Crystal; System; Method; Remark; Ionisation energy (from the bulk band edge, mean of both faces) [eV]
a free-standing (-101) film of 8 cation layers cut from monoclinic (P21/c) ZrO2; with 1 × (O replaced by 2 F) on each face per 35 Å² cell; r2SCAN+rVV10; "the same calculation in HSE06 missed its lab check; the k-mesh can miss a band edge"; 8.61
unsupported (011) nanosheet comprising 8 cationic layers of m-HfO2 (P21/c); HF coverage of 3 per 37 Å² on each side; one-shot HSE06 on r2SCAN+rVV10 orbitals and geometries; "this method missed its lab check; sensitive to the arrangement of H; the k-mesh can miss a band edge"; 8.56
unsupported (010) nanosheet comprising 6 cationic layers of m-Hf0.5Zr0.5O2 (P21/c); clean (2×1) slab, Hf planes alternating with Zr planes; one-shot HSE06 on r2SCAN+rVV10 orbitals and geometries; "this method missed its lab check; the k-mesh can miss a band edge"; 8.90